DFT results

## isolated Pt atom on suspended defect-free single-layer 2H-WSe₂, strained 4% biaxially in tension
RPBE on r2SCAN+rVV10 geometries results
remark: the same calculation in r2SCAN+rVV10 missed its lab check; the top is a crossing of two electronic states
transition-state energy for penetration relative to the free atom: -0.67 eV

## one indium atom on an unsupported, defect-free monolayer of InSe
r2SCAN+rVV10 results
remark: this method missed its lab check; may not be converged
transition-state energy for penetration relative to the free atom: 0.49 eV

## one N atom on free-standing monolayer h-BN with a six-atom hole (one ring) whose 6 rim atoms each carry one H
RPBE-D3(0) on r2SCAN+rVV10 geometries results
remark: r2SCAN+rVV10 missed the one such barrier measured; changing places with one of the sheet's atoms may be far easier; partly strain, at r2SCAN+rVV10's lattice constant
transition-state energy for permeation relative to the free atom: 0.46 eV
energy at the through-sheet transition state with respect to half a N₂ molecule: 5.49 eV
transition-state energy for passing through, relative to an adatom on the pristine sheet: 0.88 eV

## one phosphorus atom on suspended monolayer 1H-WS₂ with a single top-side sulfur vacancy
RPBE-D3(0) on r2SCAN+rVV10 geometries results
remark: r2SCAN+rVV10 missed the one such barrier measured; bonds of the sheet break open; new bonds form within the sheet; a lower path may be missing; partly strain, at r2SCAN+rVV10's lattice constant
transition-state energy for permeation relative to the free atom: 2.27 eV
transition-state energy for passing through, relative to an adatom on the pristine sheet: 2.98 eV

## one Br atom on free-standing monolayer 1H-WS2 with two S vacancies, one in each face and as close as they can be
r2SCAN+rVV10 results
remark: r2SCAN+rVV10 missed the one such barrier measured; bonds of the sheet break open; new bonds form within the sheet; an electronic state is unsure
transition-state energy for permeation relative to the free atom: 2.09 eV
energy at the through-sheet transition state with respect to half a Br₂ molecule: 3.24 eV
transition-state energy for passing through, relative to an adatom on the pristine sheet: 2.77 eV

## single Zr atom on freestanding 1T-PtS₂ monolayer with one S vacancy in the top S layer
rev-vdW-DF2 on r2SCAN+rVV10 geometries results
remark: the same calculation in r2SCAN+rVV10 missed its lab check
transition-state energy for penetration relative to the free atom: -4.57 eV
energy relative to an adatom on the pristine sheet at the transition state for passing through: 1.16 eV

## single Re atom on free-standing monolayer 1H-WS₂ with one S of the top layer substituted by O
rev-vdW-DF2 on r2SCAN+rVV10 geometries results
remark: the same calculation in r2SCAN+rVV10 missed its lab check
transition-state energy for penetration relative to the free atom: 0.91 eV
energy relative to an adatom on the pristine sheet at the transition state for passing through: 2.26 eV

## one Nb atom on free-standing monolayer 1H-MoS2 with Nb in place of one Mo
r2SCAN+rVV10 results
remark: this method missed its lab check
transition-state energy for penetration relative to the free atom: -1.21 eV
ΔE_TS for passing through the sheet (ref. bulk Nb): 5.56 eV
energy relative to an adatom on the pristine sheet at the transition state for passing through: 1.45 eV

## one H atom on free-standing monolayer h-BN with a single B vacancy
r2SCAN+rVV10 results
remark: r2SCAN+rVV10 missed the one such barrier measured; the top is no saddle, but the path's highest minimum
transition-state energy for permeation relative to the free atom: -5.06 eV
energy at the through-sheet transition state with respect to half a H₂ molecule: -2.73 eV
transition-state energy for passing through, relative to an adatom on the pristine sheet: -4.99 eV

## one Si atom on suspended monolayer graphene with a mono-F-terminated V6 vacancy (6 terminated rim atoms)
r2SCAN+rVV10 results
remark: r2SCAN+rVV10 missed the one such barrier measured
transition-state energy for permeation relative to the free atom: -0.94 eV
transition-state energy for passing through, relative to an adatom on the pristine sheet: -0.38 eV

## one scandium atom on an unsupported, defect-free monolayer of InSe
rev-vdW-DF2 on r2SCAN+rVV10 geometries results
remark: the same calculation in r2SCAN+rVV10 missed its lab check
transition-state energy for penetration relative to the free atom: -2.39 eV

## one Cs atom on free-standing monolayer 1H-NbS2 with two S vacancies, one in each face and as close as they can be
r2SCAN+rVV10 on rev-vdW-DF2 geometries results
remark: this method missed its lab check; noisy, as this method makes the sheet falsely magnetic
transition-state energy for penetration relative to the free atom: 1.06 eV
energy relative to an adatom on the pristine sheet at the transition state for passing through: 4.93 eV

## one Se atom on free-standing monolayer h-BN with a 21.8° tilt boundary of pentagons and heptagons, with N-N bonds, the relaxed defect's two sides differ, and one is called the upper
HSE06-D3(BJ) on r2SCAN+rVV10 geometries results
remark: r2SCAN+rVV10 missed the one such barrier measured; bonds of the sheet break open; partly strain, at r2SCAN+rVV10's lattice constant
transition-state energy for permeation relative to the free atom: 3.02 eV
transition-state energy for passing through, relative to an adatom on the pristine sheet: 3.50 eV

## one cesium atom on an unsupported, defect-free monolayer of GaSe
r2SCAN+rVV10 results
remark: this method missed its lab check; may not be converged
transition-state energy for penetration relative to the free atom: 3.38 eV
ΔE_TS for passing through the sheet (ref. bulk Cs): 4.16 eV

## individual Cl atom on a suspended single-layer h-BN membrane with an isolated nitrogen monovacancy, relaxed defect has inequivalent sides, one taken as the top
HSE06-D3(BJ) on r2SCAN+rVV10 geometries results
remark: r2SCAN+rVV10 missed the one such barrier measured; partly strain, at r2SCAN+rVV10's lattice constant
transition-state energy for permeation relative to the free atom: 0.61 eV
energy at the through-sheet transition state with respect to half a Cl₂ molecule: 1.93 eV
transition-state energy for passing through, relative to an adatom on the pristine sheet: 1.11 eV

## one Ta atom on free-standing pristine monolayer 1H-WSe2, at 2% biaxial tension
HSE06+rVV10 on r2SCAN+rVV10 geometries results
remark: the same calculation in r2SCAN+rVV10 missed its lab check; the top is a crossing of two electronic states
transition-state energy for penetration relative to the free atom: -1.71 eV

## lone Zr adatom on a suspended 1T-PtSe₂ sheet, one layer thick, with a single Pt vacancy
HSE06+rVV10 on r2SCAN+rVV10 geometries results
remark: the same calculation in r2SCAN+rVV10 missed its lab check; may not be converged; the atom pulls one of the sheet's from its place
transition-state energy for penetration relative to the free atom: -6.55 eV
energy relative to an adatom on the pristine sheet at the transition state for passing through: -2.97 eV

## one Pb atom on free-standing monolayer 1H-MoTe2 with O in place of one Te of the upper face
r2SCAN+rVV10 results
remark: this method missed its lab check; the saddle is unconfirmed
transition-state energy for penetration relative to the free atom: 1.48 eV
ΔE_TS for passing through the sheet (ref. bulk Pb): 4.58 eV
energy relative to an adatom on the pristine sheet at the transition state for passing through: 2.61 eV

## isolated Ta atom on suspended defect-free single-layer 2H-MoS₂, strained 2% biaxially in tension
RPBE on r2SCAN+rVV10 geometries results
remark: the same calculation in r2SCAN+rVV10 missed its lab check
transition-state energy for penetration relative to the free atom: -1.79 eV

## one Br atom on free-standing graphene with a divacancy whose 4 rim atoms are replaced by O
r2SCAN+rVV10 results
remark: r2SCAN+rVV10 missed the one such barrier measured; bonds of the sheet break open
transition-state energy for permeation relative to the free atom: 1.94 eV
energy at the through-sheet transition state with respect to half a Br₂ molecule: 3.09 eV
transition-state energy for passing through, relative to an adatom on the pristine sheet: 2.68 eV

## one Hf atom on free-standing monolayer h-BN with a 21.8° tilt boundary of pentagons and heptagons, with N-N bonds
RPBE on r2SCAN+rVV10 geometries results
remark: the same calculation in r2SCAN+rVV10 missed its lab check; the highest hop lies on one face, not in the crossing
transition-state energy for penetration relative to the free atom: 0.18 eV
energy relative to an adatom on the pristine sheet at the transition state for passing through: 0.30 eV